Computed values

Crystal, Symmetry, System, Theory, Computed bandgap [eV]
Ta₂Nb₂SiC₂, R3m, ε_biax = +1.2% in the (0001) plane, vdW-DF2, 0.00
MgAl2Nb6C3, Cm, Cm order with 33% unlike pairs, HSE06, 0.00
CaPdAl₆, P4/mmm, -, PBEsol, 0.00
Hf₃Sn, Pm-3n, in the Ta₃Sn lattice, r²SCAN, 0.00
Rb₂LaReN₄, I-4, at 0.5 GPa, MS-B86bl, 2.24
CdSbO₂F, P2₁/m, uniaxial strain ε = +2% along [010], HSEsol, 3.00
Pd₆CuAuIn₂, P-1, ε_biax = +0.8% in the (001) plane, HSE06, 0.00
Pt₁₂Ag₃Sn, P4/mmm, in the Ni₁₂Ag₃Sn lattice, optB88-vdW, 0.00